Simulation summary

According to r²SCAN, ScAuBa2O6 in R-3m has an electron effective mass for density of states calculations of 31 mₑ, a conduction band effective density of states N_c at 300 K of 4.4e+21 cm^-3, a splitting between the lowest and second-lowest conduction bands of 0.00 eV, a m_h of 3.0 mₑ, a valence band DOS mass of 7.3 mₑ and a valence band effective density of states N_v at 300 K of 5e+20 cm^-3. According to r²SCAN, PdTbGe in Imm2 has a formation energy per atom of -1.1 eV atom⁻¹. At the r²SCAN level, InRuO4 in P21/c shows an elastic shear modulus of 82.5 GPa, an elastic modulus of 218 GPa, a ν of 0.32, a density ρ of 6.61 g cm⁻³, a bulk modulus (K) of 195 GPa and a universal anisotropy factor A_U of 2.5. According to r²SCAN+rVV10, CuC10N4H4S4Cl2 in P-1 has a spacing between the uppermost valence band and the next one of like spin of 0.09 eV.